Task: estimate the BEEF-vdW on rev-vdW-DF2 geometries result for an ordered monolayer of the amine C4H11N (R-NH2 → RNH2*, R = butyl) on bare Cu(111) (3.64 molecules per nm², 1 per cell) (remark: not checked against measurements).
Answer: reaction energy per molecule (from the uncoated surface and the gas, negative if favourable) -0.45 eV and work function of the uncoated surface 4.98 eV